Simulation summary

## thortveitite (Sc2Si2O7) in C2/m
r²SCAN results
remark: doubtful: it includes the strain energy of another functional's geometry
formation energy: -3.47 eV per atom

## monoclinic ScAlN₂ in P2/m, no. 10
GGA-PBEsol results
formation energy: -1.64 eV per atom

## orthorhombic Mn₂PtPdNi₄ in Pmmm, no. 47
MACE-MPA-0 (machine-learned potential) results
formation energy: -0.18 eV per atom

## cubic PbTiO₃ in Pm-3m, no. 221, initial space group: Pm-3m
LAK results
remark: doubtful: it includes the strain energy of another functional's geometry
formation energy: -2.63 eV per atom
experimental value: PbTiO3 (distorted CaTiO3 type, P4mm): formation enthalpy = -286.5 kcal/mol (298 K)

## tetragonal Ir₂NiCu in I4/mmm, no. 139
GGA-PBE results
formation energy: 0.16 eV per atom

## WAg in Cmmm
SevenNet-l3i5 (machine-learned potential) results
formation energy: 0.70 eV per atom

## orthorhombic HAlO₂ in Pmn2₁, no. 31
PBEsol+D3(BJ) results
formation energy: -2.41 eV per atom
experimental value: HAlO2 (boehmite, Cmcm): formation enthalpy = -1000 kJ/mol (298 K)

## La6AlSn in P4/mmm
GGA-PBE results
formation energy: -0.33 eV per atom

## SbNbCl8 in C2/m
PET-MAD-S 1.6 (machine-learned potential) results
remark: doubtful: it includes the strain energy of another functional's geometry
formation energy: -1.10 eV per atom

## tetragonal GeY₂S₄ in I-4m2, no. 119
GGA-PBE results
remark: doubtful: it includes the strain energy of another functional's geometry
formation energy: -1.51 eV per atom

## monoclinic Mo₃Nb₂Cr₃N₈ in Pm, no. 6
r²SCAN results
remark: not the ground state; doubtful: it includes the strain energy of another functional's geometry
formation energy: -0.68 eV per atom

## trigonal Sn₃C₂Ge in P3m1, no. 156
MACE-MPA-0 (machine-learned potential) results
formation energy: 0.63 eV per atom